Calculated properties

## Al2 As1 P1 in R-3m, #166, neutral arsenic antisite on the aluminum site (next to 6 As), 32-atom cell, from the pure elements
rMS-RPBEl results
remark: doubtful: it includes the strain energy of another functional's geometry
E_f: 0.77 eV